ReSTe (P6_3mc) by r²SCAN+D3(BJ) => formation energy per atom -0.08 eV/atom
Ta5Ag3 (Cmm2) by PBEsol => formation energy per atom 0.15 eV/atom
BaSr2ZnSb2O (I4mm) by MACE-MPA-0 (machine-learned potential) => formation energy per atom -1.16 eV/atom
HfPtSSe3 (Cm) by rev-vdW-DF2 => formation energy per atom -0.88 eV/atom
Ba2SrBr6 (P-62m) by HSE06 => formation energy per atom -2.45 eV/atom
CoAg2 (I4/mmm) by MACE-MPA-0 (machine-learned potential) => formation energy per atom 0.34 eV/atom
CsNa2AsSe4 (I-42m) by HSE06 => formation energy per atom -0.85 eV/atom
MgHfBi (P4/nmm) by r2SCAN => formation energy per atom -0.30 eV/atom
Ba2Au6Tl5In (Pm) by PBEsol => formation energy per atom -0.35 eV/atom
Hg4BeSe2Te3 (R3m) by PBEsol => formation energy per atom -0.13 eV/atom
SrPdFeP2 (F222) by r2SCAN (remark: doubtful: it includes the strain energy of another functional's geometry) => formation energy per atom -0.79 eV/atom
PdNiCuSb (Pmmm) by N12 => formation energy per atom -0.29 eV/atom
AuScSe2 (P3m1) by HSE06 (remark: doubtful: it includes the strain energy of another functional's geometry) => formation energy per atom -1.10 eV/atom
RuCo6Ag3 (P3m1) by optPBE-vdW (remark: doubtful: it includes the strain energy of another functional's geometry) => formation energy per atom 0.25 eV/atom
PtNi7 (P-6m2) by RPA@PBEsol (remark: doubtful: it includes the strain energy of another functional's geometry) => formation energy per atom -0.02 eV/atom
Pt2CuAl4 (R-3m) by BLYP (remark: doubtful: it includes the strain energy of another functional's geometry) => formation energy per atom -0.81 eV/atom